DFT results

Q: What does transition-state theory on rev-vdW-DF2//r2SCAN+rVV10 give for the reaction O-H* + O-GeF3* → (O)2GeF2* + HF (later ligand exchange; following O-H* + GeF4 → O-GeF3* + HF; the grafted Ge is bonded to one O and one OH of the surface) on amorphous SiO$_{2}$ with 4.1 OH/nm² (1.45 nm² cell) (remark: r2SCAN+rVV10 missed its lab check on barriers; one patch of a glass that a learned potential made)?
A: The log10 of the rate constant of crossing the barrier in s⁻¹ (100 °C) is 2.1, the log10 of the rate constant of crossing the barrier in s⁻¹ (200 °C) is 4.3, the log10 of the rate constant of crossing the barrier in s⁻¹ (300 °C) is 5.7 and the log10 of the rate constant of crossing the barrier in s⁻¹ (400 °C) is 6.7.